formula  space group  case  method  shortest Ar-Ti interatomic distance [angstrom]  shortest Ar-Si interatomic distance [angstrom]  off-center displacement of Ar from the vacancy at the nearest ideal Si site [angstrom]
TiSi  Pnma  interstitial Ar, preferred site, Ar with 3 Ti and 1 Si as neighbors, host Si displaced from regular lattice positions  DFT (r2SCAN)  2.28  2.77  0.86